Calculated properties

Calculations on the (121) surface of YPt2Cu7Au3 in Imm2 with DFT (r2SCAN) yield a surface energy per unit area of 1.4 J/m2.
With DFT (r2SCAN), we obtain for Zr4TaN5 in I4/mmm, No. 139 a crystallographic density Dx of 8.71 g cm⁻³, an energy relative to competing phases of 98 meV per atom, a cohesive energy Ec of 7.20 eV/atom and a DOS(EF) of 0.32 per eV per atom.
With DFT (r2SCAN), we obtain for Mg3Pt4Au2Ga2Bi in I4/mmm an E_form of -0.6 eV/atom.
Calculations on the Ba2LaReO6(011) surface in C2/m, No. 12 with RPBE (remark: relaxed again into space group P-1) yield a H adsorption energy (RPBE) of -0.44 eV.